DFT results

MS-B86bl run on Ir2GaGe (Pmc21), 1 + 1 superlattice (remark: doubtful: it includes the strain energy of another functional's geometry) finished: E_f = -0.31 eV per atom
DFT (PBEsol) run on IrMnHf2 (Fm-3m, no. 225) finished: E_f = -0.66 eV per atom
hybrid DFT (HSE06) run on W2B3 (Cmcm) finished: E_f = -0.19 eV per atom
MACE-MPA-0 (machine-learned potential) run on AgNb (Cmme, no. 67) finished: E_f = 0.05 eV per atom
OFR2 run on Ga2Cu2ZrHf (P-6m2, no. 187), 2/2 superlattice finished: E_f = -0.44 eV per atom
MS0 run on Cr6CoRh (Pm-3), 1 + 1 superlattice (remark: doubtful) finished: E_f = 0.23 eV per atom
SCAN run on Ru2CaSiGe (I4mm, no. 107) (remark: doubtful: it includes the strain energy of another functional's geometry) finished: E_f = -0.67 eV per atom
DFT (PBEsol) run on Sc4As2BiSb (R-3m, no. 166), 1/1 superlattice finished: E_f = -1.12 eV per atom